Calculated properties

AlPtCa2O6 (No. 14); r²SCAN; imaginary part of the dielectric constant due to interband transitions at 0.5 eV 6.9; imaginary part of the dielectric constant due to interband transitions at 0.75 eV 1.3; imaginary part of the dielectric constant due to interband transitions at 1 eV 0.30; imaginary part of the dielectric constant due to interband transitions at 1.25 eV 0.97; imaginary part of the dielectric constant due to interband transitions at 1.5 eV 1.1; imaginary part of the dielectric constant due to interband transitions at 2 eV 0.57
CrMoW4 (No. 123); r²SCAN; imaginary part of the dielectric constant due to interband transitions at 0.5 eV 51; imaginary part of the dielectric constant due to interband transitions at 0.75 eV 38; imaginary part of the dielectric constant due to interband transitions at 1 eV 26; imaginary part of the dielectric constant due to interband transitions at 1.25 eV 24; imaginary part of the dielectric constant due to interband transitions at 1.5 eV 28; imaginary part of the dielectric constant due to interband transitions at 2 eV 27
Au2CaSi (No. 63); r²SCAN; imaginary part of the dielectric constant due to interband transitions at 3 eV 7.9; imaginary part of the dielectric constant due to interband transitions at 5 eV 5.8
AuPdBa3 (No. 38); r²SCAN; imaginary part of the dielectric constant due to interband transitions at 3 eV 5.5; imaginary part of the dielectric constant due to interband transitions at 5 eV 4.0
TaFe2Ge (No. 225); r²SCAN; imaginary part of the dielectric constant due to interband transitions at 3 eV 21; imaginary part of the dielectric constant due to interband transitions at 5 eV 14
CuRh4Ca2As3 (No. 115); r²SCAN; imaginary part of the dielectric constant due to interband transitions at 0.5 eV 47; imaginary part of the dielectric constant due to interband transitions at 0.75 eV 31; imaginary part of the dielectric constant due to interband transitions at 1 eV 32; imaginary part of the dielectric constant due to interband transitions at 1.25 eV 32; imaginary part of the dielectric constant due to interband transitions at 1.5 eV 26; imaginary part of the dielectric constant due to interband transitions at 2 eV 14
CuIr2 (No. 164); r²SCAN; imaginary part of the dielectric constant due to interband transitions at 3 eV 16; imaginary part of the dielectric constant due to interband transitions at 5 eV 6.8
Ta3MgCa4N8 (No. 166); r²SCAN; imaginary part of the dielectric constant due to interband transitions at 0.5 eV 2.9; imaginary part of the dielectric constant due to interband transitions at 0.75 eV 0.64; imaginary part of the dielectric constant due to interband transitions at 1 eV 0.25; imaginary part of the dielectric constant due to interband transitions at 1.25 eV 0.97; imaginary part of the dielectric constant due to interband transitions at 1.5 eV 0.79; imaginary part of the dielectric constant due to interband transitions at 2 eV 1.4
ScY2LaS4 (No. 10); r²SCAN; imaginary part of the dielectric constant due to interband transitions at 0.5 eV 16; imaginary part of the dielectric constant due to interband transitions at 0.75 eV 4.9; imaginary part of the dielectric constant due to interband transitions at 1 eV 3.0; imaginary part of the dielectric constant due to interband transitions at 1.25 eV 2.4; imaginary part of the dielectric constant due to interband transitions at 1.5 eV 2.2; imaginary part of the dielectric constant due to interband transitions at 2 eV 1.7
TaPtGe (Pnma); r²SCAN; imaginary part of the dielectric constant due to interband transitions at 0.5 eV 56; imaginary part of the dielectric constant due to interband transitions at 0.75 eV 28; imaginary part of the dielectric constant due to interband transitions at 1 eV 24; imaginary part of the dielectric constant due to interband transitions at 1.25 eV 21; imaginary part of the dielectric constant due to interband transitions at 1.5 eV 25; imaginary part of the dielectric constant due to interband transitions at 2 eV 17
W3YB4 (No. 25); r²SCAN; imaginary part of the dielectric constant due to interband transitions at 3 eV 16; imaginary part of the dielectric constant due to interband transitions at 5 eV 11
Pt4Rh2Sb (No. 12); r²SCAN; imaginary part of the dielectric constant due to interband transitions at 0.5 eV 157; imaginary part of the dielectric constant due to interband transitions at 0.75 eV 101; imaginary part of the dielectric constant due to interband transitions at 1 eV 72; imaginary part of the dielectric constant due to interband transitions at 1.25 eV 49; imaginary part of the dielectric constant due to interband transitions at 1.5 eV 39; imaginary part of the dielectric constant due to interband transitions at 2 eV 28